DFT results

Task: estimate the PBE result for Rb4SeS4 (P-43m) (+4.5% shear strain between [110] and [001]).
Answer: mean distance to the closest neighbouring atom 2.832 Å, smallest first-neighbour distance of selenium 2.413 Å and distance from Se to its farthest first-shell neighbor 2.449 Å

Task: estimate the PBE result for Mn2STe (Cm) (on the lattice of Cd2STe).
Answer: mean distance to the closest neighbouring atom 2.632 Å and avg. NN distance at the Mn site (4 neighbors) 2.726 Å

Q: What does PBEsol give for CdHgZnSe3 (Imm2) (-2.25% uniaxial strain along [100], other dimensions held)?
A: The mean distance to the closest neighbouring atom is 2.527 Å, the smallest first-neighbour distance of cadmium is 2.599 Å and the distance from Cd to its farthest first-shell neighbor is 2.605 Å.

Task: estimate the PBE result for In2GaPSb2 (Imm2) (+5.4% shear strain between [100] and [001]).
Answer: mean distance to the closest neighbouring atom 2.585 Å, smallest first-neighbour distance of indium 2.585 Å and distance from In to its farthest first-shell neighbor 2.866 Å

Task: estimate the PBE result for a 2D slab of InGa5Te5Se (+2.25% biaxial strain in its plane).
Answer: mean distance to the closest neighbouring atom 2.617 Å, distance between the outermost atomic planes 5.332 Å, smallest first-neighbour distance of tellurium 2.700 Å and distance from Te to its farthest first-shell neighbor 2.873 Å

Q: What does PBE give for magnesium metagermanate (R-3) (on the lattice of MgSiO3)?
A: The mean distance to the closest neighbouring atom is 1.856 Å and the avg. NN distance at the Ge site (6 neighbors) is 1.882 Å.

Q: What does LDA give for Fe4Co3Pd (Im-3m) (+3.6% shear strain between [001] and [110])?
A: The mean distance to the closest neighbouring atom is 2.404 Å, the smallest first-neighbour distance of palladium is 2.404 Å and the distance from Pd to its farthest first-shell neighbor is 2.487 Å.

Task: estimate the PBE result for a 2D slab of boron antimonide.
Answer: mean distance to the closest neighbouring atom 2.149 Å, distance between the outermost atomic planes 0.000 Å, lattice constant a 3.722 Å and avg. NN distance at the Sb site (3 neighbors) 2.149 Å